Calculated properties

Calculations on TaPd2 (Immm) (r2SCAN structure, axes a < b < c) with r²SCAN with spin–orbit coupling + Boltzmann transport with a constant relaxation time (remark: the same calculation in r2SCAN missed its lab check on Hall coefficients for a constant mean free path; the mean Hall coefficient's sign depends on the scattering that is assumed; so anisotropic that a polycrystal's value can lie far from the mean) yield an ordinary Hall coefficient for B ∥ a and ωcτ ≪ 1 at 295 K (RH < 0 for electrons) of 0.648 ×10⁻¹⁰ m³/C, an ordinary Hall coefficient for B ∥ b and ωcτ ≪ 1 at 295 K (RH < 0 for electrons) of -0.713 ×10⁻¹⁰ m³/C, a normal Hall coefficient at 295 K in a weak magnetic field parallel to c (negative for n-type conduction) of 0.863 ×10⁻¹⁰ m³/C and an orientationally averaged weak-field ordinary Hall coefficient at 295 K of 0.266 ×10⁻¹⁰ m³/C.
Calculations on an O vacancy (charge +2; 3.9 Å into the amorphous Al2O3 from the interface at the N face (000-1) of Al0.25Ga0.75N; nearest its centre are O at 1.1 Å, Al at 1.9 Å and O at 2.0 Å) in a stack of Al₀.₂₅Ga₀.₇₅N(0001) with an overlayer of Al₂O₃ with PBEsol on HSE06 geometries (remark: atoms' shifts narrowly missed their lab check; one small model of the interface; the glass has partly ordered; includes a wider rearrangement of the stack; atoms move off their sites) yield a defect-induced O 1s BE shift without final-state effects (one atom 2.6 Å from the defect center, lower signed value of the 2 site types there) of 0.52 eV, a defect-induced O 1s core-level binding energy shift (initial-state approximation, single atom at 2.6 Å from the defect centre, higher-valued of 2 groups there) of 0.92 eV, a defect-induced O 1s BE shift without final-state effects (one atom 3.0 Å from the defect center, lower signed value of the 2 site types there) of -1.05 eV, a defect-induced O 1s core-level binding energy shift (initial-state approximation, single atom at 3.0 Å from the defect centre, higher-valued of 2 groups there) of 0.85 eV, a defect-induced O 1s BE shift without final-state effects (one atom 3.1 Å from the defect center, lower signed value of the 2 site types there) of 0.65 eV and a defect-induced O 1s core-level binding energy shift (initial-state approximation, single atom at 3.1 Å from the defect centre, higher-valued of 2 groups there) of 0.72 eV.
Calculations on the gas-phase ion-pair formation e⁻ + InMeBr → InMe⁺ + Br⁻ + e⁻ with r²SCAN-D4//ωB97X-D3(BJ) (remark: not checked against measurements) yield a thermochemical reaction threshold ΔE(0 K) of 6.44 eV.
With r²SCAN ΔSCF on r²SCAN+rVV10 geometries, we obtain for a surface Ga atom (bonded to 3 N, and to Cl of the adsorbate; 0.1 Å below the adsorbate-free surface's top heavy atom; one of 2 alike) beside the adsorbed product of the step MoO2Cl2 → MoO2Cl* + Cl* on bare GaN(101̄0) surface (surface coverage 1.01 nm⁻²) (remark: its lab check passed, but had no case like this; the product may have lower forms) a Ga 2p3/2 core-level shift with respect to the substrate line of 0.29 eV, an initial-state contribution to the Ga 2p3/2 core-level shift relative to the substrate peak of 0.19 eV and a screening component of the substrate-referenced gallium 2p3/2 binding-energy shift of 0.10 eV.
With ωB97M-V//ωB97X-D3(BJ), we obtain for the gas-phase dissociative ionization e⁻ + BMe(OEt) → BMe + OEt⁺ (rearranged) + 2 e⁻ (remark: not checked against measurements) a thermochemical reaction threshold ΔE(0 K) of 10.79 eV.
Calculations on free-standing single layer of 1T-HfS₂ with one adsorbed sulfur atom with rev-vdW-DF2 yield a favoured charge state q for EF in the middle of the gap of 0.00 e.
With r²SCAN + Landauer transport, we obtain for the (112̄4)[11̄00] STGB in hcp Hf (remark: this method missed its lab check; may include another fault beside the boundary; a lower structure may exist; may depend on the cell's size; the boundary is a wide layer) a specific resistance of 3.49 fΩ m², an average electron reflection coefficient of 66.0 % and a ballistic Landauer conductance per unit area of 0.1893 ×10¹⁵ S/m².
Calculations on the gas-phase dissociative electron attachment e⁻ + Ru(EtCp)Et(CO)2 → RuEt(CO)2⁻ + EtCp with ωB97M-V//ωB97X-D3(BJ) (remark: not checked against measurements) yield a thermochemical reaction threshold ΔE(0 K) of 2.25 eV.
Calculations on a top Mn atom (originally bonded to 5 Cl) on MnCl₂(101̄4) (1.58 nm² surface cell) with r²SCAN+rVV10 yield a Mn Bader charge of 1.41 e and a shortest Mn-surface bond distance, d_min of 2.41 Å.
Calculations on cubic LiPtGa₂ (Fm3̄m) with DFT (r2SCAN) (remark: not checked against measurements) yield an electron-phonon coupling constant λ of 0.503, a transport EPC constant λtr of 0.495 and a logarithmic average phonon frequency ω_log of 10.9 meV.
Calculations on outdiffusion of oxygen at the Al₃Ta(110) surface with Al termination (most weakly bound atom of a 10.0 atoms/nm² O adlayer (7 per cell), the rest remaining adsorbed, from its most stable site at a depth of 2.15–5 Å to its most stable subsurface site within 2.15 Å of the surface) with BEEF-vdW + harmonic transition-state theory on rescaled rev-vdW-DF2 geometries and vibrations (remark: not checked against measurements) yield a log₁₀[k(200 °C)/s⁻¹] of 10.8, a log₁₀[k(300 °C)/s⁻¹] of 11.2 and a log₁₀[k(400 °C)/s⁻¹] of 11.4.
With DFT (r2SCAN), we obtain for interstitial O in amorphous InGaZnO4 of low density (5.24 g/cm³) (charge -2, as an oxide ion, with O bonded to Zn at 1.96 Å, Zn at 2.00 Å, In at 2.10 Å) (remark: a learned potential made the glass) a highest harmonic wavenumber of the defect with the host atoms frozen of 494 cm⁻¹ and a Bader partial charge on that oxygen of -1.27 e.
With DFT (r2SCAN), we obtain for an O atom (bonded to 4 In; 3.26 Å from the defect) (the higher in coupling of 2 such) at interstitial H (charge -1; as H on metal; nearest metals In at 1.8 Å, In at 1.9 Å, Ga at 2.8 Å, Ga at 3.0 Å and Ga at 3.7 Å) in In-Ga-O in the amorphous phase (In:Ga at. ratio 3:1) (remark: such values missed their lab check; a learned potential made the glass; usually not the lowest form at this charge) a ¹⁷O C_Q of 2.27 MHz and a η (EFG) of 0.55.
Calculations on the gas-phase ion-pair formation e⁻ + RuCp(CO) → RuCp⁻ + CO⁺ + e⁻ with CCSD(T)//ωB97X-D3(BJ) (remark: not checked against measurements; some of this molecule's thresholds have a large triples correction; a ground state's spin is unsure) yield a thermochemical reaction threshold ΔE(0 K) of 15.79 eV.
Calculations on the gas-phase reaction Zn(iPr)2 + HF → Zn(iPr)F + C3H8 with r²SCAN-D4//PBE0-D3(BJ) (remark: not checked against measurements) yield a heat of reaction at 298 K (ΔH, negative if exothermic) of -130.3 kJ mol⁻¹.
With PBE0-D3(BJ)//ωB97X-D3(BJ), we obtain for the gas-phase dissociative ionization e⁻ + Nb(NMe2)5 → Nb(NMe2)4⁺ + NMe2 + 2 e⁻ (remark: not checked against measurements) a thermochemical reaction threshold ΔE(0 K) of 6.84 eV.
Calculations on an O atom (bonded to 1 In, 1 Ga and 2 Zn; 2.99 Å from the defect) at interstitial H (charge -1; as H on metal; nearest metals Ga at 1.6 Å, Zn at 2.1 Å, In at 2.7 Å, Zn at 3.2 Å and Ga at 3.3 Å) in a-InGaZnO (In:Ga:Zn = 1:3:6) with DFT (r2SCAN) (remark: not checked against measurements; a learned potential made the glass; usually not the lowest form at this charge; includes a lasting rearrangement of the glass; without the cell's charged background, about 0.2 eV higher per unit of positive charge; with the core hole its sign may differ) yield an initial-state O 1s binding energy relative to the average for oxygen in the defect-free film of 0.09 eV and an initial-state O 1s core-level shift (CLS) from the same atom's binding energy in the pristine structure of 0.00 eV.
Calculations on the dissociation of adsorbed CH₂NH₂ into adsorbed CH₂NH and H on Mo/Si-terminated tetragonal MoSi₂(110) with r²SCAN+rVV10//rev-vdW-DF2 (remark: not checked against measurements) yield a reaction energy at infinite separation of the adsorbed species of -0.51 eV.
With r²SCAN+rVV10, we obtain for anatase TiO2 with 1 Be for Ti and 2 interstitial H in 8 formula units (lowest arrangement found, stress-free, space group P1) (remark: not checked against measurements) a mean distance between titanium and its coordinating neighbours of 1.936 Å, a shortest Ti bond length of 1.834 Å, a CN_eff(Ti) of 5.6, a maximum atomic displacement of Ti relative to its ideal position of 0.24 Å, a mean distance between beryllium and its coordinating neighbours of 1.658 Å and a shortest Be bond length of 1.584 Å.
With r²SCAN-D4//ωB97X-D3(BJ), we obtain for the gas-phase ion-pair formation e⁻ + PH2(NMe2) → PH2⁻ + NMe2⁺ + e⁻ (remark: not checked against measurements; a ground state's spin is unsure; the ion is taken intact, though it has a lower isomer) a thermochemical reaction threshold ΔE(0 K) of 9.96 eV.
Calculations on polar orthorhombic (Pca21) ZrO2 with La on 12.5% of the cation sites and compensating vacancies on 3.12% of the O sites, with the dopants filling adjacent cation planes in turn, normal to the polar phase's a axis (stress-free, Zr28La4O62 cell, uniform polarization reversal with oxygen crossing the cation planes, through Pbcm) with r²SCAN+rVV10 (remark: not checked against measurements; a more distorted form of the stress-free polar phase is lower; includes an atom's hop to another site) yield a ferroelectric switching barrier of 170.3 meV per formula unit, an E_reversed − E_initial (dopants fixed in place) of 38.9 meV per formula unit and a ferroelectric polarization Ps along c, half of the total reversal 2P_s of 68.9 μC/cm2.
Calculations on an O atom (bonded to 1 In and 3 Zn; 3.10 Å from the defect) at an O vacancy (charge +2; the missing O was bonded to 2 In and 2 Zn; nearest metals Zn at 1.8 Å, Zn at 2.4 Å, In at 2.6 Å, Zn at 2.6 Å and In at 2.7 Å) in In-Zn-O in the amorphous phase (In:Zn at. ratio 1:3) with LAK on r²SCAN geometries (remark: such values missed their lab check; a learned potential made the glass) yield a ¹⁷O C_Q of -0.89 MHz.
With PBE0-D3(BJ)//ωB97X-D3(BJ), we obtain for gaseous Bi(OtBu) (name: (tert-butoxo)bismuth) (remark: the singlet is spin-contaminated, so the true gap is probably about twice this) a singlet–triplet electronic energy gap (ES − ET) of 0.29 eV.
Calculations on the SiH₂I₂ adsorbate on Cu(111) with rev-vdW-DF2 (remark: an adsorbate has partly split; some starts fell apart, so it may be short-lived) yield a smallest bond length between I of the adsorbate and Cu of the surface of 2.68 Å, a smallest bond length between Si of the adsorbate and Cu of the surface of 2.39 Å, a largest I-Si bond length inside the adsorbate of 3.07 Å and a Si–H bond length in the adsorbate of 1.50 Å.